Cu2Sn3, (0001) slab, thickness ≈ 8 Å
functional: HSE06
calculated band gap: 0.00 eV

MgAu6In (space group P-6m2, hexagonal), neutral interstitial nitrogen atom, supercell of 24 atoms
functional: r2SCAN
largest shift of a host atom: 0.276 Å

Fe5Ir (space group Cmmm, orthorhombic), (100) facet, 4.0 Å thick film
functional: HISS
remark: doubtful
work function: 4.60 eV

W2Co3Cu2Ni (space group C2, monoclinic)
functional: SevenNet-0 (machine-learned potential)
energy of formation: 0.10 eV per atom

Zr4AuIn3 (space group P4/mmm, tetragonal), (110) facet, 11.0 Å thick film
functional: vdW-DF3-opt1
work function: 4.03 eV

Ti2InAl (space group P4/mmm, tetragonal)
functional: HSE06
bulk modulus: 115 GPa

orthorhombic BaSi2 (space group Pnma), Se substituting for Si (site 3 of 3), 1 in 16
functional: RS-DDH
calculated widest gap near the Fermi level: 0.878 eV
calculated gap between filled and empty levels: 0.878 eV
measured: undoped BaSi2 (orthorhombic, BaSi2 type, Pnma): band gap = 1.3 eV (300 K, indirect; one of two listed values)

Ir8Co (space group I4/mmm, tetragonal), (100) facet, 4.0 Å thick film
functional: HISS
density of states within about 0.2 eV of the Fermi level: 0.525 states/eV per atom
spin polarisation near the Fermi level: 2.17 %
largest spin moment on one atom: 2.436 μB